TASK on r²SCAN geometries gives bulk SnO2 (P42/mnm) in which Cl substitutes for 3.12 mol% of the O (dopant density 1.7×10²¹ cm⁻³) (periodic impurities in the neutral charge state, lattice vectors from r2SCAN before doping, defect point group C_2v, SOC off) (remark: the same calculation in HSE06 missed its lab check; another form is close in energy, and other methods may prefer it) a Fermi level with the valence band maximum set to zero of 4.072 eV, an absorption-edge blueshift of 1.656 eV, an optical m* for n-type carriers of 0.475 m0 and a bare plasma energy of 2.24 eV.

LAK on r²SCAN geometries gives InGaZnO4 (R3m) with Hf on 6.25% of the In sites (7.7×10²⁰ cm⁻³) (crystal with Ga and Zn in separate layers, periodic array of neutral dopants, at the undoped r2SCAN lattice, site symmetry 3m, no spin-orbit coupling) (remark: the same calculation in HSE06 missed its lab check; another form is close in energy, and other methods may prefer it) a Fermi level with the valence band maximum set to zero of 2.952 eV, an absorption-edge blueshift of 0.982 eV, an optical m* for n-type carriers of 0.401 m0 and a bare plasma energy of 1.62 eV.

r²SCAN predicts that hexagonal SiC (4H, P6₃mc) with 1.3×10²¹ P atoms/cm³ occupying 2.78% of the Si positions (ordered neutral k-site dopants, 4 C neighbors, undoped-host lattice (r2SCAN), site sym. 3m, w/o SOC) (remark: the same calculation in HSE06 missed its lab check; another form is close in energy, and other methods may prefer it; the Fermi level is uncertain) has a Fermi level with the valence band maximum set to zero of 2.948 eV.

TASK on r²SCAN geometries gives SnO2:Cl (P42/mnm, 1.04% of O sites, [Cl] = 5.7×10²⁰ cm⁻³) (periodic impurities in the neutral charge state, lattice vectors from r2SCAN before doping, defect point group C_2v, SOC off) (remark: the same calculation in HSE06 missed its lab check; another form is close in energy, and other methods may prefer it) a Fermi level with the valence band maximum set to zero of 3.455 eV, an absorption-edge blueshift of 0.931 eV, an optical m* for n-type carriers of 0.361 m0 and a bare plasma energy of 1.48 eV.

LAK on r²SCAN geometries predicts that the 3C polytype of SiC (F-43m) with arsenic substituting for 3.12% of the silicon at a dopant density of 1.5×10²¹ cm⁻³ (periodic neutral impurities, r2SCAN lattice of the undoped host, spin-orbit coupling neglected) (remark: the same calculation in HSE06 missed its lab check) has a Fermi level with the valence band maximum set to zero of 2.713 eV, an optical m* for n-type carriers of 0.382 m0 and a bare plasma energy of 2.34 eV.

r²SCAN gives hexagonal SiC (4H, P6₃mc) with 1.0×10²¹ P atoms/cm³ occupying 2.08% of the C positions (ordered neutral h-site dopants, 4 Si neighbors, undoped-host lattice (r2SCAN), site sym. 3m, w/o SOC) (remark: the same calculation in HSE06 missed its lab check; another form is close in energy, and other methods may prefer it) a Fermi level with the valence band maximum set to zero of 2.830 eV, an optical m* for n-type carriers of 0.442 m0 and a bare plasma energy of 1.77 eV.

TASK on r²SCAN geometries gives β-Ga2O3 (C2/m) with substitutional Si_Ga at a concentration of 1.6×10²¹ cm⁻³ (4.17% of Ga sites) (uncharged dopants in a regular array, each next to 4 oxygen atoms, r2SCAN lattice as before doping, mirror-only site symmetry, SOC ignored) (remark: the same calculation in HSE06 missed its lab check) a Fermi level with the valence band maximum set to zero of 5.282 eV, an absorption-edge blueshift of 1.239 eV, an optical m* for n-type carriers of 0.497 m0 and a bare plasma energy of 2.10 eV.

TASK on r²SCAN geometries predicts that the P63mc phase of ZnO incorporating 1.2×10²¹ Nb atoms per cm³ in place of 2.78% of its Zn atoms (periodic array of neutral dopants, at the undoped r2SCAN lattice, site symmetry m, no spin-orbit coupling) (remark: the same calculation in HSE06 missed its lab check; another form is close in energy, and other methods may prefer it) has a Fermi level with the valence band maximum set to zero of 3.182 eV and an absorption-edge blueshift of 1.250 eV.

TASK on r²SCAN geometries gives GaAs (F-43m) with 6.25% of the As atoms replaced by S (1.4×10²¹ cm⁻³) (periodic neutral impurities, r2SCAN lattice of the undoped host, spin-orbit coupling neglected) (remark: the same calculation in HSE06 missed its lab check; the Fermi level is uncertain; the sampled k-points may miss some valleys) a Fermi level with the valence band maximum set to zero of 2.321 eV and an absorption-edge blueshift of 0.878 eV.

LAK on r²SCAN geometries gives the 3C polytype of SiC (F-43m) with arsenic substituting for 6.25% of the silicon at a dopant density of 3.0×10²¹ cm⁻³ (periodic neutral impurities, r2SCAN lattice of the undoped host, spin-orbit coupling neglected) (remark: the same calculation in HSE06 missed its lab check) a Fermi level with the valence band maximum set to zero of 2.984 eV, an optical m* for n-type carriers of 0.428 m0 and a bare plasma energy of 3.12 eV.

r²SCAN gives In2O3 (Ia-3) with Mo on 6.25% of the In sites (1.9×10²¹ cm⁻³) (periodic array of neutral dopants, site beside 6 O, at the undoped r2SCAN lattice, site symmetry -3, no spin-orbit coupling) (remark: the same calculation in HSE06 missed its lab check; another form is close in energy, and other methods may prefer it; dopant states pin the Fermi level, so the carrier count is an estimate) a Fermi level with the valence band maximum set to zero of 2.375 eV and an absorption-edge blueshift of 0.715 eV.

r²SCAN predicts that c-Si (Fd-3m) containing 1.5×10²¹ Te atoms per cm³ on lattice sites (3.12 at.%) (periodic neutral impurities, r2SCAN lattice of the undoped host, spin-orbit coupling neglected) (remark: the same calculation in HSE06 missed its lab check) has a Fermi level with the valence band maximum set to zero of 1.175 eV.